Formula, System, Functional, Remark, Electric quadrupole coupling constant C_Q of the O-17 nucleus [MHz], EFG asymmetry parameter η
low-density non-crystalline InGaZnO4 (mass density 5.53 g/cm³), "O atom (bonded to 3 In and 1 Ga; 3.03 Å from the defect) at interstitial H (charge -1; as a hydroxyl; nearest metals Zn at 2.3 Å, In at 2.5 Å, In at 2.6 Å, In at 3.0 Å and Ga at 3.5 Å)", DFT (r2SCAN), "such values missed their lab check; a learned potential made the glass; metals trap two of the electrons, and in HSE06 such forms are almost never as stable as charge +1; includes a lasting rearrangement of the glass", -2.88, 0.29